Computed values

RbLiHgF6 (space group P312, no. 149), neutral mercury self-interstitial (Hg(i)), 27-atom cell by r2SCAN+SOC -> density of states within about 0.4 eV of the Fermi energy 0.429 states/eV per atom
Mo9Pt2Ag (space group P2/m, no. 10), tungsten replacing molybdenum (W(Mo)) (site 2 of 4), 1 in 18 by HISS -> density of states within about 0.4 eV of the Fermi energy 0.549 states/eV per atom
CeMnNi4 (space group F-43m, no. 216) by LDA+U+SOC -> density of states within about 0.4 eV of the Fermi energy 1.154 states/eV per atom, largest local magnetic moment (spin contribution) 3.609 μ_B, max. abs. orbital moment on a single atom 0.053 μ_B
NbAgIn2 (space group P4/mmm) by HISS -> density of states within about 0.4 eV of the Fermi energy 0.209 states/eV per atom
HfTi2Ni2Si3 (space group Pm, no. 6), copper replacing nickel (Cu(Ni)) (5-fold site), 1 in 8 by HISS -> density of states within about 0.4 eV of the Fermi energy 0.411 states/eV per atom
CaPt2In (space group P63/mmc, no. 194), zirconium replacing calcium (Zr(Ca)), 1 in 8 by HSE06 -> density of states within about 0.4 eV of the Fermi energy 0.372 states/eV per atom
BaSrPd2Zn2 (space group P-3m1, no. 164) by HSE06 -> density of states within about 0.4 eV of the Fermi energy 0.339 states/eV per atom
MgMoRh2 (space group P4/mmm) by HSE06 -> density of states within about 0.4 eV of the Fermi energy 0.528 states/eV per atom
Zr2PdGa (space group P4/mmm, no. 123), aluminum replacing gallium (Al(Ga)), 25% Al by LDA+SOC -> density of states within about 0.4 eV of the Fermi energy 0.783 states/eV per atom
Ir7Si (space group Fm-3m, no. 225), neutral iridium vacancy (V(Ir)) (next to 10 Ir and 2 Si), 32-atom cell by PBEsol (remark: doubtful: the k-mesh, or the interpolation on it, may be too coarse) -> density of states within about 0.4 eV of the Fermi energy 0.819 states/eV per atom
YRuAl11 (space group P-1, no. 2), neutral yttrium antisite on the aluminum site (Y(Al)) (next to 10 Al), 26-atom cell by PBEsol -> density of states within about 0.4 eV of the Fermi energy 0.434 states/eV per atom
Zr4Co7Ge6 (space group Im-3m) by LDA -> density of states within about 0.4 eV of the Fermi energy 0.565 states/eV per atom
Sc4IrAl3 (space group Pmmm, no. 47), neutral iridium antisite on the scandium site (Ir(Sc)) (next to 4 Al, 4 Ir and 6 Sc), 32-atom cell by HSE06 -> density of states within about 0.4 eV of the Fermi energy 0.312 states/eV per atom
WCrB (space group Pnma, no. 62) by PBEsol -> density of states within about 0.4 eV of the Fermi energy 0.666 states/eV per atom
Zn2Cr3O8 (space group C2/m, no. 12), gallium replacing zinc (Ga(Zn)), 1 in 4 by PBEsol -> density of states within about 0.4 eV of the Fermi energy 0.467 states/eV per atom, spin polarisation of the electronic states near the Fermi level 99.99 %, total spin moment per cell 13 μ_B, largest local magnetic moment (spin contribution) 1.935 μ_B
Au12Ge (space group Im-3, no. 204), palladium replacing gold (Pd(Au)), 1 in 24 by r2SCAN+rVV10+SOC (remark: doubtful) -> density of states within about 0.4 eV of the Fermi energy 0.356 states/eV per atom
ScRh6As4 (space group P-6m2, no. 187) by r2SCAN -> density of states within about 0.4 eV of the Fermi energy 0.512 states/eV per atom
Ca3Ru4Ge4 (space group I-43m, no. 217), silicon replacing germanium (Si(Ge)), 1 in 12 by PBEsol -> density of states within about 0.4 eV of the Fermi energy 0.532 states/eV per atom
W3Co2Rh (space group P-1, no. 2) by r2SCAN+rVV10 -> density of states within about 0.4 eV of the Fermi energy 0.802 states/eV per atom
Nb8Ir (space group Fmmm, no. 69), neutral niobium antisite on the iridium site (Nb(Ir)), 36-atom cell by HSE12s -> density of states within about 0.4 eV of the Fermi energy 0.887 states/eV per atom
Y4SbAsSe2 (space group P2/m, no. 10), germanium replacing arsenic (Ge(As)), 1 in 4 by PBEsol -> density of states within about 0.4 eV of the Fermi energy 0.331 states/eV per atom
Mg5Rh4Ga2 (space group P-1) by HISS -> density of states within about 0.4 eV of the Fermi energy 0.203 states/eV per atom
Ba2Pd3AgSb4 (space group P-4m2), neutral B interstitial, 30-atom cell by HSE06 -> density of states within about 0.4 eV of the Fermi energy 0.304 states/eV per atom
Mg4Cu5Zn (space group P4/mmm, no. 123), neutral magnesium vacancy (V(Mg)) (8-fold site), 40-atom cell by SOGGA -> density of states within about 0.4 eV of the Fermi energy 0.306 states/eV per atom
MgZrPdZn (space group F-43m) by r2SCAN -> density of states within about 0.4 eV of the Fermi energy 0.467 states/eV per atom
HfTa5C6 (space group C2/m, no. 12) by HSE06 -> density of states within about 0.4 eV of the Fermi energy 0.229 states/eV per atom
Ag4Cu (space group I4/mmm) by HSEsol -> density of states within about 0.4 eV of the Fermi energy 0.222 states/eV per atom
Co4In3Sn4Pb (space group Amm2, no. 38) by optB88-vdW -> density of states within about 0.4 eV of the Fermi energy 0.760 states/eV per atom
NbTi5C6 (space group P2/m, no. 10), neutral carbon vacancy (V(C)) (site 2 of 4), 24-atom cell by TM -> density of states within about 0.4 eV of the Fermi energy 0.263 states/eV per atom
BaSrIr2 (space group Pmc21, no. 26) by r2SCAN -> density of states within about 0.4 eV of the Fermi energy 0.492 states/eV per atom, mixing enthalpy with respect to Pnma BaIr and Pnma SrIr 7.284 meV per atom
YbCu4Al8 (space group Immm, no. 71), neutral copper antisite on the aluminum site (Cu(Al)) (14-fold site), 26-atom cell by HSE06 -> density of states within about 0.4 eV of the Fermi energy 0.196 states/eV per atom
RhAgCu5Al (space group Pmm2, no. 25) by r2SCAN-L -> density of states within about 0.4 eV of the Fermi energy 0.453 states/eV per atom